ordered ZrZnGa$_{0.5}$Al$_{0.5}$ (P-6m2) by PET-OMAD-S (machine-learned potential) -> G$_{Hill}$ 76.27 GPa, Young's modulus E in the Hill approximation 185.8 GPa, C$_{11}$ 216.1 GPa, C$_{12}$ 61.62 GPa, C$_{13}$ 68.28 GPa, C$_{33}$ 165.4 GPa
CsScS$_{2}$ (R-3m) by SevenNet-l3i5 (machine-learned potential) -> G$_{Hill}$ 26.57 GPa, Young's modulus E in the Hill approximation 67.10 GPa, C$_{11}$ 84.14 GPa, C$_{12}$ 27.70 GPa, C$_{13}$ 27.13 GPa, C$_{33}$ 92.01 GPa
Nb$_{3}$NiMo$_{4}$ (P4/mmm) by PET-OMat-S (machine-learned potential) -> G$_{Hill}$ 62.71 GPa, Young's modulus E in the Hill approximation 171.2 GPa, C$_{11}$ 315.9 GPa, C$_{12}$ 168.3 GPa, C$_{13}$ 148.7 GPa, C$_{33}$ 337.2 GPa
Cd5SSe4 (R3m) by SevenNet-l3i5+D3(BJ) (machine-learned potential) -> G$_{Hill}$ 12.66 GPa, Young's modulus E in the Hill approximation 35.08 GPa, C$_{11}$ 72.10 GPa, C$_{12}$ 42.26 GPa, C$_{13}$ 38.45 GPa, C$_{33}$ 74.75 GPa
Zn$_{4}$In$_{3}$HgAl$_{4}$ (I4mm) by DFT-PBEsol -> G$_{Hill}$ 23.28 GPa, Young's modulus E in the Hill approximation 62.40 GPa, excess enthalpy over a mechanical mixture of P4/nmm ZnInAl and P4/nmm ZnHgAl 0.655 meV atom⁻¹, polycrystalline Poisson's ratio ν (Hill average) 0.340, longitudinal wave speed c$_{L}$ in a polycrystal 3.762 km/s, shear sound speed (polycrystalline) 1.851 km/s
ordered In$_{0.25}$Ga$_{0.75}$P$_{0.75}$Sb$_{0.25}$ (R3m) by DFT-PBEsol -> G$_{Hill}$ 37.39 GPa, Young's modulus E in the Hill approximation 94.79 GPa, C$_{11}$ 120.6 GPa, C$_{12}$ 44.44 GPa, C$_{13}$ 35.30 GPa, C$_{33}$ 140.3 GPa
BaSr$_{2}$Cd$_{2}$O$_{5}$ (C2/m) by MACE-MPA-0+D3(BJ) (machine-learned potential) (remark: doubtful: the cell is unstable against strain in DFT) -> G$_{Hill}$ 29.12 GPa, Young's modulus E in the Hill approximation 79.22 GPa, polycrystalline Poisson's ratio ν (Hill average) 0.360, longitudinal wave speed c$_{L}$ in a polycrystal 4.590 km/s, shear sound speed (polycrystalline) 2.147 km/s, Debye temperature Θ$_{D}$ from the average sound velocity 284.2 K
Sc$_{2}$HfSe$_{4}$ (Cmmm) by SevenNet-0 (machine-learned potential) -> G$_{Hill}$ 28.27 GPa, Young's modulus E in the Hill approximation 72.71 GPa, polycrystalline Poisson's ratio ν (Hill average) 0.286, longitudinal wave speed c$_{L}$ in a polycrystal 3.928 km/s, shear sound speed (polycrystalline) 2.150 km/s, Debye temperature Θ$_{D}$ from the average sound velocity 252.2 K